We ran PBEsol on HSE06 geometries on Ge on Al's site next to La on Al's site in alpha-Al2O3 [R-3c] (charge +2, spin 1/2, about C1 symmetry, nucleus: O with 4 Al at 1.88 to 2.24 Å and 1 O at 2.09 Å, with the most spin) and found that its ¹⁷O A$_{iso}$ is -33.0 MHz, its ¹⁷O dipolar hyperfine coupling T (A∥ = a$_{iso}$ + 2T) is -65.6 MHz, its electric quadrupole interaction constant eQV_zz/h of O-17 is -5.73 MHz and its integrated spin magnetization in the atom's Voronoi volume is 0.407 electrons.
When interstitial Ag in monoclinic HfO2 [P21/c] (charge 0, spin 1/2, about C1 symmetry, nucleus: O with 3 Hf at 2.03 to 2.15 Å, 2.56 Å from the atom with the most spin) is calculated with DD-PBE0 on HSE06 geometries (remark: this charge is never the stable one), the ¹⁷O A$_{iso}$ is -11.5 MHz, the ¹⁷O dipolar hyperfine coupling T (A∥ = a$_{iso}$ + 2T) is -7.46 MHz and the integrated spin magnetization in the atom's Voronoi volume is 0.057 electrons.